We ran ωB97M-V/SMD//B3LYP-D4 with no outer waters and a literature proton hydration energy on the aqueous half-reaction [CeO(H2O)6]²⁺ + e⁻ ⇌ [Ce(OH)2(H2O)5]⁺ (remark: this method missed its lab check; the method's mean absolute error on like measurements is 0.49 V) and found that its standard redox potential (vs. SHE) is 0.91 V.

We ran PBE0-D3(BJ)/SMD//B3LYP-D4 with no outer waters on the aqueous half-reaction [Mn(OH)4(H2O)2]⁻ + H⁺ + e⁻ ⇌ [Mn(OH)3(H2O)]⁻ + 2 H2O (remark: the same calculation in ωB97M-V/SMD missed its lab check; the method's mean absolute error on like measurements is 0.38 V; a structure keeps a stray imaginary mode) and found that its standard redox potential (vs. SHE) is 0.46 V.

We ran ωB97M-V/C-PCM//B3LYP-D4 with no outer waters and a literature proton hydration energy on the aqueous half-reaction [FeF(H2O)5]²⁺ + e⁻ ⇌ [FeF(H2O)5]⁺ (remark: the same calculation in ωB97M-V/SMD missed its lab check) and found that its standard redox potential (vs. SHE) is 1.73 V.

We ran DLPNO-CCSD(T)/CBS//B3LYP-D4 plus ωB97M-V/SMD solvation with no outer waters and a literature proton hydration energy on the aqueous half-reaction [SnCl4(H2O)2] + 2 e⁻ ⇌ [SnCl4]²⁻ + 2 H2O (remark: the same calculation in ωB97M-V/SMD missed its lab check; the method's mean absolute error on like measurements is 0.29 V) and found that its standard redox potential (vs. SHE) is 0.11 V.